{"compound": "PtPdGe2 (010) surface", "space_group": "Pmc21, No. 26", "system": "12.3 Å film", "method": "PET-OMat-S (machine-learned potential)", "surface energy σ [J/m2]": 1.34}